Simulation summary

## TaCu2Zn3 (P4/mmm), neutral Zn-on-Ta antisite, 24-atom cell
LDA results
density of states within about 0.4 eV of the Fermi level: 0.357 states/eV per atom

## Cd5Zn2Se7 (Cm, No. 8), substitutional P on the Se site (P_Se) (site 1 of 7), 1 in 21
PBEsol results
substitution energy: 1.9 eV

## Rh8Co(110) surface (I4/mmm, No. 139), 11.3 Å film
HSE06 results
remark: not the ground state
computed band gap: 0.0 eV

## SrPtZn (P-6m2, No. 187)
MACE-MPA-0 (machine-learned potential) results
volume: 24 Å³/atom

## BeSnSb2 (I-42d)
HSE06 results
computed band gap: 0.6 eV

## Al5P2As2Sb (Cm), Ge substituting for P (site 1 of 2), 1 in 10
r²SCAN results
lattice constant a: 13.40 Å
lattice constant b: 3.994 Å
lattice constant c: 9.921 Å
mean distance from the doped site to its 4 nearest neighbours: 2.425 Å
change in volume per atom: 0.532 %

## RbK2Cu3As2 (R-3m, No. 166), neutral As-site vacancy (V_As), 32-atom cell, from the pure elements
r²SCAN results
formation energy: 3.5 eV

## Au6Cu3Ga2(100) surface (P-1, No. 2), 9.1 Å film
HSE06 results
work function: 4.6 eV

## ScAgH4Cr2O10 (P-1, No. 2)
N12-SX results
computed widest gap near the Fermi level: 2.504 eV
computed gap between filled and empty levels: 2.504 eV

## Hf8ZrTi3N4 (C2/m, No. 12)
r²SCAN results
density of states within about 0.4 eV of the Fermi level: 0.544 states/eV per atom
energy of mixing from Hf2TiN and Hf2ZrN in the Immm structure: 15.44 meV/atom

## PNF2 (Cmc21, No. 36)
rVV10 results
formation energy: -1.7 eV/atom

## YSc2In3N6 (P4/mmm)
revPBE0 results
computed widest gap near the Fermi level: 2.132 eV
computed gap between filled and empty levels: 2.132 eV

## MgPbS2 (R-3m), (11-20) surface, 5.8 Å film
HSE06 results
surface energy: 0.7 J/m2

## Sc4AsSbBi2 (P2/m, No. 10)
r²SCAN+SOC results
density of states within about 0.4 eV of the Fermi level: 0.219 states/eV per atom

## Hf2PdNi3Al2 (P-4m2)
TM results
density of states within about 0.4 eV of the Fermi level: 0.635 states/eV per atom

## strontium dithionate (R3, No. 146), 2D form, 3 layers
PBEsol results
remark: doubtful
electron affinity: 2.4 eV